Task: estimate the HSE06 ΔSCF on r²SCAN+rVV10 geometries result for an N atom (in C6H18N3Ta; bonded to 2 C and Ta; N-C 1.44 to 1.45 Å, N-Ta 2.04 Å) of the adsorbed product of the step O-H* + O-Ta(NMe2)4* → (O)2Ta(NMe2)3* + HNMe2 (earlier: Ta(NMe2)5 binds at O-H and loses NMe2 as HNMe2) on hydroxylated hexagonal La2O3(0001) with a surface OH concentration of 10.0 × 10¹⁴ cm⁻² (coverage 0.83 per nm²) (remark: not checked against measurements; one of several forms of this termination; the surface is metastable, as it has a lower form; the product may have lower forms; a little less sure, as it converged slowly).
Answer: shift of the N 1s binding energy relative to N bonded to 2 C and Ta in gaseous Ta(NMe2)5, mean over 5 alike atoms -1.69 eV

Q: What does PBEsol ΔSCF on r²SCAN+rVV10 geometries give for an N atom (bonded to N and C, and to Hf of the surface) of intact adsorbed benzotriazole on HfO2(-111) (monoclinic, clean surface) (coverage 0.76 per nm²) (remark: not checked against measurements; at best metastable, as a reacted form is lower; less sure, as electrons probably drifted into a level that the hole pulls down)?
A: The core-level N 1s binding-energy shift (relative to N bonded to N and C in gaseous benzotriazole) is 0.85 eV.